- monoclinic Br6 Pb5 S2 [C2/m]: r2SCAN+rVV10 shifted to the HSE06 gap refractive index at 589 nm (at 22° from c) 2.57, refractive index at 589 nm (at 12° from a) 2.65, refractive index at 589 nm (along b) 2.66
- monoclinic I1 O8 P2 Pu1 [C2/m]: r2SCAN+U sizes of spin moments (with spin-orbit coupling, Pu) 3.40 μB, sizes of spin moments (with spin-orbit coupling, I) 0.13 μB
- Au5GaSn [P4/mmm]: r2SCAN meta-GGA interband ε2 (3 eV) 6.5, interband ε2 (5 eV) 5.5
- orthorhombic calcium manganite (CaMnO3) [Cmcm]: r2SCAN+U nearest neighbours (Mn–O) 1.90 Å, nearest neighbours (Ca–O) 2.29 Å